Calculated properties

r2SCAN with HSE06 band edges gives a native oxygen interstitial (O_i) in strontium orthogermanate in P2_1/c a 300 K emission peak width (FWHM) for capture of a CBM electron by the -1 charge state of 0.88 eV.